DFT results

## tungsten dioxide (WO₂) (No. 194), Cuᵢ×, 24 atoms per supercell
rev-vdW-DF2 results
displacement d_max of the most displaced host atom: 0.839 Å

## (101̄0)-oriented Hf₅Sc surface (No. 189), d_slab = 19.1 Å
GGA-PBEsol results
nearest-neighbor distance averaged over all atoms: 3.043 Å
height difference between the highest and lowest nuclei in the film: 17.16 Å
minimum interatomic distance: 2.981 Å

## (0001)-oriented Nb₃Te₄ surface (No. 176), d_slab = 3.6 Å
GGA-PBE results
N(E) within ~0.2 eV of EF: 0.762 states/eV per atom

## Mg₃STe₂ (No. 156)
GGA-PBEsol results
volume: 29 Å³ per atom

## Hf3ZrSe8 (P2/m), As substituting for Se (site 2 of 4), 1 in 16
MACE-MPA-0 (machine-learned potential) results
remark: doubtful: it includes the strain energy of another functional's geometry
energy of substitution: 1.9 eV

## (100)-oriented IrTiO₄ surface (No. 119), d_slab = 7.7 Å
vdW-DF2 results
N(E) within ~0.2 eV of EF: 0.387 states/eV per atom

## rock-salt CsF (Fm-3m), (110) surface, 6.3 Å film
SevenNet-0+D3(BJ) (machine-learned potential) results
γ_surf: 0.4 J/m^2

## SnS2, sheet
GGA-PBE results
ionization potential (IP): 6.8 eV

## antimony tritelluride (Sb₂Te₃) (No. 62)
PBE+D3(BJ) results
hole effective mass (harmonic mean over directions): 1.282 mₑ
experimental value: Sb2Te3 (R-3m): hole mass = 0.34 m_e (300 K)

## LiBr (I4/mmm), S substituting for Br, under +2% of biaxial strain in the (001) plane, 1 in 16
GGA-PBE results
a-axis lattice constant: 3.973 Å
lattice parameter c: 5.434 Å
average nearest-neighbor distance at the 6-coordinate dopant site: 2.666 Å
ΔV/V (per-atom volumes): 0.109 %

## CuAu-ordered In₀.₅Ga₀.₅Sb, Liᵢ×, 32 atoms per supercell
GGA-PBEsol results
displacement d_max of the most displaced host atom: 0.066 Å

## Co₆TiSi₂Ge₄ (No. 187)
PET-OMat-S (machine-learned potential) results
ΔEf: -0.4 eV atom⁻¹

## (110)-oriented zinc-blende cadmium selenide surface (No. 216), d_slab = 8.6 Å
HSE06@PBE results
CBM depth below vacuum: 4.1 eV
experimental value: CdSe (hexagonal, P63mc): electron affinity = 4.95 eV

## thallous oxide (Tl₂O), v(O)× in a sheet, 36 atoms per supercell
r2SCAN+D3(BJ)-ATM results
calculated maximum gap around the Fermi energy: 0.479 eV
calculated energy gap between occupied and unoccupied states: 0.058 eV

## (100)-oriented PdPt₄ surface (No. 12), d_slab = 8.0 Å
GGA-PBEsol results
nearest-neighbor distance averaged over all atoms: 2.665 Å
height difference between the highest and lowest nuclei in the film: 6.827 Å
minimum interatomic distance: 2.656 Å

## orthorhombic SnAg₃
GGA-PBE results
calculated bandgap energy: 0.0 eV
experimental value: band gap = 0 eV (a metal, no gap)

## ReMo₃S₅Te₂Se (No. 6)
rev-vdW-DF2 results
ρ_calc: 6.745 g/cm³
nearest-neighbor distance averaged over all atoms: 2.472 Å
a-axis lattice constant: 5.627 Å
b-axis length: 3.269 Å
lattice parameter c: 12.97 Å
β angle of the conventional unit cell: 91.51 degrees

## AlYGaN₃ (No. 12)
GGA-PBE results
calculated bandgap energy: 1.8 eV

## InAlN2 (Pna21)
GGA-PBEsol results
a-axis lattice constant: 5.715 Å
b-axis length: 6.636 Å
lattice parameter c: 5.363 Å
ρ_calc: 5.546 g/cm³
nearest-neighbor distance averaged over all atoms: 1.955 Å
minimum interatomic distance: 1.886 Å

## Co2Pd (Immm), (100) surface, 6.5 Å film
vdW-DF results
vacuum work function: 4.1 eV

## rosiaite-type calcium metaantimonate
DFT-LDA results
calculated maximum gap around the Fermi energy: 2.875 eV
calculated energy gap between occupied and unoccupied states: 2.875 eV
experimental value: band gap = 3.6 eV (layered structure)

## SiGe (P1), neutral Ge-on-Si antisite (site 1 of 5), 30-atom cell, Ge-rich
PET-OMat-S (machine-learned potential) results
defect formation energy: 0.1 eV

## barium titanium oxide (BaTiO₃) (No. 38), v(Ti)×, (001)-oriented, in-plane biaxial strain of -1.6%, supercell size 30 atoms
GGA-PBEsol results
average outward displacement of the defect's nearest neighbors: 0.175 Å
displacement d_max of the most displaced host atom: 0.285 Å

## Sn₈AuPd (No. 5), Hᵢ×, 30 atoms per supercell
r²SCAN results
N(E) within ~0.4 eV of EF: 0.374 states/eV per atom